Calculated properties

| Crystal | System | Functional | Remark | Initial-state O 1s core-level binding energy shift relative to the O average in the defect-free film [eV] | O 1s binding energy shift without final-state effects, relative to the same atom in the absence of the defect [eV] |
|---|---|---|---|---|---|
| amorphous ternary oxide containing indium and zinc in a mole ratio of 1 to 1 | O atom (bonded to 2 In and 2 Zn; 2.65 Å from the defect) at interstitial H (charge -1; as H on metal; nearest metals Zn at 1.6 Å, Zn at 1.8 Å, In at 2.6 Å, In at 2.8 Å and Zn at 3.2 Å) | r²SCAN | not checked against measurements; a learned potential made the glass; usually not the lowest form at this charge; includes a lasting rearrangement of the glass; without the cell's charged background, about 0.2 eV higher per unit of positive charge; with the core hole its sign may differ | 0.09 | -0.08 |